With GGA-PBEsol, we obtain for V2HfSi [Fm-3m, #225] (uniaxial strain ε = +2% along [001]) (remark: doubtful) a density of states N(E) averaged over approximately EF ± 0.2 eV of 0.962 states/eV per atom, an average Fermi velocity of 1.892 10⁵ m/s, a strain energy Es of 0.673 meV per atom and a uniaxial stress (+ tensile, − compressive) of 0.832 GPa.
With GGA-PBEsol, we obtain for Ca2GaPb [Amm2, #38] a density of states N(E) averaged over approximately EF ± 0.2 eV of 0.334 states/eV per atom and an average Fermi velocity of 4.356 10⁵ m/s.